Simulation summary

Q: What does r²SCAN give for orthorhombic Zn2GaO2N in Cmc2_1, No. 36?
A: The highest principal lattice thermal conductivity (LTC) at 300 K from an r2SCAN phonon BTE calculation is 40.19 W m-1 K-1.

Q: What does HSE give for orthorhombic SnAs2 in Pbam, No. 55?
A: The formation energy from the elements is -0.04 eV per atom.

Q: What does r²SCAN give for hexagonal Zn3BeS4 in P6_3mc, No. 186?
A: The magnetic moment per atom is 0.00 Bohr magnetons per atom.

Task: estimate the r²SCAN result for triclinic Al2H3F3 in P1, No. 1 (temperature: 300).
Answer: highest principal lattice thermal conductivity (LTC) at 300 K from an r2SCAN phonon BTE calculation 22.65 W m-1 K-1, average LTC at 300 K excluding isotope scattering, from r2SCAN Boltzmann transport calculations 18.56 W m-1 K-1, τ_4ph⁻¹/τ_tot⁻¹ for heat-carrying modes (r2SCAN-BTE, T = 300 K) 9.2 %, mean free path above which phonons carry half of the heat at 300 K (Boltzmann transport, r²SCAN) 22.5 nm, a-axis lattice thermal conductivity at 300 K (r2SCAN, phonon BTE) 21.72 W m-1 K-1 and b-axis lattice thermal conductivity at 300 K from the Boltzmann transport equation with r2SCAN 18.31 W m-1 K-1